Crystal & Space group & Functional & r²SCAN orientation-averaged coefficient of linear thermal expansion at 300 K [ppm/°C] & Mean linear CTE (300–1000 K, r2SCAN) [ppm/°C] & Mode-averaged Grüneisen parameter at 300 K calculated with the r²SCAN functional & r2SCAN thermal pressure coefficient at 300 K [MPa/K] \\
\hline
ZnGa2SnAs4 & I-4 & r²SCAN+rVV10, quasi-harmonic to first order & 6.4 & 6.8 & 0.81 & 1.32 \\
Be2GeO4 & Pc & r²SCAN, quasi-harmonic to first order & 4.1 & 6.6 & 0.60 & 1.56 \\
strontium beryllium zirconium oxide SrBe4ZrO7 & P6_3mc & r²SCAN, quasi-harmonic to first order & 6.0 & 8.3 & 1.20 & 3.36 \\
B6Mg4O13 & I-43m & r²SCAN, quasi-harmonic to first order & 3.1 & 5.4 & 0.67 & 1.64 \\